Calculated properties

compound, symmetry, case, method, remark, result
MnBi₂GeS₆, R3, "antimony replacing bismuth (site 1 of 2), 1/6 substitution", BEEF-vdW, not the ground state, calculated widest gap in the density of states around EF 0.285 eV; calculated occupied-unoccupied gap 0.285 eV
CsKO, C2/m, "neutral interstitial potassium, 36-atom simulation cell", GGA-PBEsol, -, maximum displacement of a host atom from its unrelaxed position 1.410 angstrom
SrMnZrN₃, -, "(110) surface slab, roughly 9 angstroms thick, using the ordered phase's crystallographic axes, outermost strontium atoms replaced by lead", HSE, -, calculated energy gap 0.9 eV
Al5P3As2, C2, "(100) surface, 13.2 Å film", HLE17, -, electron affinity χ 5.3 eV
Y₂Pt₄InAl, -, "(101̄0) surface slab, roughly 8 Å in thickness, outermost Pt sites occupied by Ag", GGA-PBEsol, -, work function φ 3.6 eV
SnGe3S2Se2, Cm, -, evGW0@r2SCAN, -, calculated widest gap in the density of states around EF 1.269 eV; calculated occupied-unoccupied gap 1.269 eV
Ru₃RhPt, P3m1, -, GGA-PBEsol, -, enthalpy of formation 0.0 eV/atom
antiferrodistortive SrTiO₃, -, "rhodium replacing strontium, 1/8 substitution", HSE, -, substitution energy 8.0 eV
MgZn3In4As4Se4, R3m, -, SOGGA, -, enthalpy of formation -0.4 eV/atom
Ti₄C₃Bi, R3̄m, "(112̄0) slab, t_film = 4.7 Å", r²SCAN, -, work function φ 3.9 eV
Hf₃TaAl₂C₂, P3m1, "neutral missing hafnium atom (site 1 of 3), 32-atom cell, μi = μi(pure element)", GGA-PBEsol, -, formation energy 4.9 eV
MnFeNiGa, F4̄3m, "(110) slab, t_film = 4.0 Å", DFT-LDA, -, net magnetization 1.6 μB per atom